HSE06 + transition-state theory with r2SCAN prefactors predicts that interstitial H in amorphous InGaZnO4 (cooled at 270 K/ps) (168-atom sample no. 6) (remark: a learned potential made the glass; the activation energy is too high, to judge by measurements) has a base-10 logarithm of the defect diffusivity in cm²/s at 100 °C, Fermi energy at the conduction band edge, with trapping at charge -1 of -19.4.
HISS + transition-state theory with r2SCAN prefactors predicts that H at an interstitial site in amorphous Ga-Zn oxide (Ga:Zn = 1:2 at. ratio) (S1 (156-atom structural model)) (remark: a learned potential made the glass; the activation energy is too high, to judge by measurements) has a base-10 logarithm of the defect diffusivity in cm²/s at 100 °C, Fermi energy at the conduction band edge, with trapping at charge -1 of -20.7, a base-10 logarithm of the defect diffusivity in cm²/s at 200 °C, Fermi energy at the conduction band edge, with trapping at charge -1 of -16.4, a base-10 logarithm of the defect diffusivity in cm²/s at 300 °C, Fermi energy at the conduction band edge, with trapping at charge -1 of -13.5 and a base-10 logarithm of the defect diffusivity in cm²/s at 400 °C, Fermi energy at the conduction band edge, with trapping at charge -1 of -11.6.